## corundum-type In2O3 (R-3c), (0001) surface, 4.9 Å film
PBE results
electron affinity χ: 4.42 eV
measured: In2O3 (Ia-3): electron affinity 4.5 eV

## chalcopyrite zinc germanium arsenide (I4̄2d), neutral native germanium interstitial, 32-atom supercell, referenced to the pure elements
PBE results
defect formation energy: 2.67 eV

## TaWCSi (P1̄), neutral missing tantalum atom (16-fold site), (001) biaxial strain ε = +1.2% (indexed on the ordered crystal's axes), 24 atoms per cell, elemental reference states
PET-OMAD-S (machine-learned potential) results
defect formation energy: 1.45 eV

## Sc₅AlN₆(1 0 0) slab (C2/m), 6.6 Å slab
r2SCAN results
electron affinity χ: 2.51 eV

## SrLi (Pm3̄m)
PBEsol results
V/N: 36.8 Å³ per atom

## SnSi5C6 (P3m1)
PBEsol results
theoretical largest gap near E_F: 0.818 eV
theoretical E_LUMO − E_HOMO: 0.818 eV

## VW₂Si₆(0 0 1) slab (Fmmm), 13.6 Å slab
WC results
remark: doubtful: it includes the strain energy of another functional's geometry
surface energy per unit area: 2.58 J m⁻²

## CdZn2S3 (I-4m2), (100) surface, 5.9 Å film
PBE results
ionisation energy: 5.90 eV

## Ag₉GaSn₂ (P3̄m1)
LDA results
remark: doubtful: it includes the strain energy of another functional's geometry
enthalpy of mixing ΔH_mix from the Pm3̄m end members Ag₃Ga and Ag₃Sn: 10.89 meV per atom

## Ta2O5 (Cmmm), (110) surface, 11.0 Å film
LDA results
electron affinity χ: 4.41 eV
measured: Ta2O5 (phase not stated): electron affinity 3.2 eV

## HfZrN2 (P3m1)
PBE results
heat of formation: -1.76 eV atom⁻¹

## Ca3Ag3SbP2 (P-62m)
r²SCAN+D3(BJ) results
theoretical bandgap: 0.00 eV

## BiSbSe₂Te (R3m), ultrathin sheet, 1L nanosheet
r²SCAN+D4 results
remark: doubtful: it includes the strain energy of another functional's geometry
heat of formation: -0.22 eV atom⁻¹

## Li₄Mg₂AuGa (R3m)
PBE results
remark: without LO-TO splitting
highest optical phonon frequency at Γ: 353 cm^-1

## ordered Ge₀.₅Si₀.₅O₂(0 0 1) slab (P2₁/c), 7.1 Å slab
PBE results
ionisation energy: 7.18 eV

## Sn₁₄GeC (F4̄3m)
PBE results
bulk modulus B: 40 GPa